First-principles data

The reaction 1/2 Br2(g) → Br(surface) on Br/Ru(10-10) with 2.2 Br atoms nm⁻² adsorbed on the originally clean surface (cell area 0.92 nm²) was studied in RPBE//r²SCAN+rVV10 (remark: r2SCAN+rVV10 missed its lab check; its electronic state is in doubt; r2SCAN+rVV10's magnetism here may be an artefact), where its average reaction energy from zero to this coverage equals -2.06 eV and its incremental reaction energy, averaged from 1.1 per nm² up to this coverage equals -2.05 eV.
Within r²SCAN on HSE06 geometries, a N-site vacancy adjacent to Si substituting for B in BN (boron nitride) (space group F-43m) (charge -1, spin 1/2, about C1 symmetry, nucleus: B with 4 N at 1.55 to 1.57 Å, 2.48 Å from the atom with the most spin) is found to have a ¹¹B quadrupolar coupling constant C_Q of -0.14 MHz and an integrated spin magnetization in the atom's Voronoi volume of 0.016 electrons.
Within HSE06+rVV10 on r²SCAN+rVV10 geometries, one Sc atom on substrate-free monolayer 1H-WSe2 with a W-centred vacancy including three of its first-shell Se atoms (cut from the top face) (landing site when arriving from above, periodic 77-atom sheet) is found to have a highest occupied molecular orbital (HOMO) energy with respect to the vacuum on the atom's side of the sheet of -5.32 eV and a LUMO level, with the atom-side vacuum level as zero of -4.64 eV.
H on S's site in galena (PbS) (space group Fm-3m) was studied in DD-RSH-CAM (remark: a further charge may be stable; this method missed its lab check), where its maximum stable charge state, q_max equals 1 e and its q_min (lowest stable charge state) equals 0.00 e.
A H interstitial defect adjacent to a Si-site vacancy in β-silicon nitride (μ_tot(q = -1) = 0 μB, μ_tot(q = -2) = 1 μB, q = -1 in a metastable atomic configuration) was studied in r2SCAN (remark: a lower electronic state was found; one charge is never the lowest (negative U); such values missed their lab check), where its emission FWHM at 0 K for electron capture in charge state -1 equals 0.41 eV.
Within r2SCAN, As(i) migration in zircon (ZrSiO4) (path: the lowest for long-range travel along one line, charge +3) (remark: a rival form or path lies close; not checked against measurements) is found to have a pressure derivative of the migration barrier, dE_m/dP of -0.4 Å3, a strain derivative of the migration barrier for biaxial strain in the (001) plane (tensile positive) of 41 meV/% and a strain derivative of the migration barrier for uniaxial stress along [100] (tensile strain positive) of 20 meV/%.
Within HSE06 on r²SCAN geometries, an O atom (bonded to 1 Ga and 3 Zn; 3.28 Å from the defect) at an O vacancy holding one H (charge -1; as H on metal; the missing O was bonded to 1 Ga and 3 Zn; nearest metals Zn at 1.7 Å, Zn at 1.9 Å, Ga at 2.2 Å, Zn at 2.6 Å and Ga at 3.2 Å) in gallium zinc oxide (amorphous, 1 Ga per 1 Zn) (remark: such values missed their lab check; a learned potential made the glass; metals trap two of the electrons; the sign means little, as η is near 1) is found to have a ¹⁷O C_Q of -1.72 MHz.
The reaction B-O + H2S → B-SH + H-O of one molecule with one B-O bond in BPSG (Si28B6P4O75 model, Si:B:P = 14:3:2) (at a representative 1.38 Å B–O bond, attacked B coordinated by 3 O, leaving O by 1 B and 1 P, B–O–P angle 142°) was studied in r²SCAN+rVV10 (remark: the glass is a bond-switching model), where its zero-point correction ΔE_ZPE for the intact molecule adjacent to the bond before reaction (vs. isolated molecule and pristine glass) equals 0.08 eV, its ΔE_ZPE at the TS (vs. free gas + empty glass) equals 0.01 eV and its zero-point vibrational energy correction to the reaction energy (isolated molecule and bare glass as reactants) equals 0.16 eV.